[r2SCAN] Ti4CuGa7Al4 (space group Immm), (111) surface: work function φ = 4.5 eV